DFT results

r2SCAN meta-GGA run on CoMnZr₂Si₂ [P2₁/m, No. 11] finished: max. atomic moment = 3.24 Bohr magnetons, volume magnetization μ_0M = 0.00 T, spin polarization ratio at the Fermi energy (absolute value) = 0.00 %, energy advantage of parallel spin alignment over the best alternative arrangement = -29 meV per magnetic atom
r2SCAN meta-GGA run on Li₃WO₅H [P6₃mc, No. 186] finished: volume = 14 A^3/atom
r²SCAN+rVV10 run on Ga₃BiO₆ [Pbca, No. 61] finished: ΔE_f = -1.9 eV per atom
r2SCAN meta-GGA run on FeWSi [Pnma, No. 62] finished: bulk modulus B = 229 GPa